ordered In0.5Al0.5P (P-4m2), Pd-for-In substitution (Pd_In), growth conditions chosen to minimise the dopant's formation energy, chemical potentials of -0.79 eV (Pd) and -0.4 eV (In) referenced to the elements; r²SCAN with HSE06 band edges (remark: an unsure finite-size correction; not checked against measurements); E_f(q = -3, EF = E_VBM) 7.23 eV
AlOs (Pm-3m), Zn-for-Os substitution (Zn_Os); PBEsol on r²SCAN geometries (remark: not checked against measurements); solution energy of Zn relative to bulk Zn and bulk Os 0.33 eV
ruthenium monosilicide (RuSi) (Pm-3m), interstitial Mn diffusion; RPBE on r²SCAN geometries (remark: not checked against measurements); migration barrier in all three dimensions 0.22 eV; highest saddle-point energy along the Mn diffusion path relative to bulk Mn 5.88 eV; energy of the true interstitial relative to the lowest-energy configuration, in which it occupies a host site 0.00 eV; migration barrier for purely interstitial diffusion, without occupying a host lattice site 0.22 eV
hydroxylated α-cristobalite SiO2(101) (single silanols, 4.9 OH/nm²), reaction Zn-O-H* + Sn(NMe2)4 → Zn-O-Sn(NMe2)3* + HNMe2 (next cycle's ligand exchange; following O-H* + ZnMe2 → O-ZnMe* + CH4 and then O-ZnMe* + H2O → O-Zn(OH)* + CH4; the grafted Zn is bonded to one O and one OH of the surface), periodic cell with a 1.63 nm² cross section; RPBE//r²SCAN+rVV10 (remark: not checked against measurements); adsorption energy E_ads of the reactant (negative = exothermic) -0.20 eV; final-state energy with the by-product desorbed, referenced to the isolated reactants -0.72 eV; reaction energy at the best site found, after byproduct desorption and relative to the separated reactants -0.71 eV; reaction energy ΔE from non-interacting reactants to adsorbed products, desorption not included -0.57 eV; ΔE for desorption of the volatile product -0.15 eV
diamond cubic silicon (Fd-3m), Al-Al pair (Al_Si–Al_Si), μ_tot(q = -1) = 1 μB, μ_tot(q = -2) = 0 μB; HSE06 (remark: the pair isn't bound at some charges; such energies were too low in their lab check); vertical absorption energy for exciting an electron from the defect at charge -2 to the conduction band 0.28 eV; vertical photoluminescence energy for hole capture at charge -2 0.86 eV
C-on-Si substitution near the interface of a nitrided SiO2 layer on 4H-SiC(11-20), 4-fold C-coordinated site in 4H-SiC, 6.8 Å away from interface 1; HISS (remark: one site in one model; shallow levels aren't counted); stable charge state across the 4H-SiC band gap 0.00 e
disilicon dinitride oxide (Si2N2O), N knock-on, single 29.7 eV recoil event, 200-atom sinoite supercell with a > b > c at 0 K, struck atom 3-fold coordinated by Si, momentum along [0.71 -0.33 1], at 32° to the direction of a bonded atom, initial line of flight passing 0.9 Å from the Si atom 1.4 Å ahead; r²SCAN molecular dynamics; PKA displacement at t = 26.31 fs 3.08 Å; PKA displacement at t = 38.43 fs 4.14 Å; PKA displacement at t = 57.6 fs 5.15 Å; PKA displacement at t = 87.22 fs 5.98 Å; PKA displacement at t = 132.2 fs 5.83 Å; PKA displacement at t = 196.45 fs 5.34 Å
amorphous HfO2 surface at a coverage of 6.7 OH per nm², C atom (bonded to 3 H and C; one of 3 alike) of intact adsorbed tBuOH, adsorbed at a surface density of 0.84 × 10¹⁴ per cm²; r²SCAN ΔSCF on r²SCAN+rVV10 geometries (remark: not checked against measurements; one small patch, and a learned potential made the glass); core-level C 1s binding-energy shift (relative to C bonded to 3 H and C in gaseous tBuOH) -0.72 eV; initial-state part of the C 1s shift (relative to C bonded to 3 H and C in gaseous tBuOH) 0.53 eV; final-state (screening) part of the C 1s shift (relative to C bonded to 3 H and C in gaseous tBuOH) -1.25 eV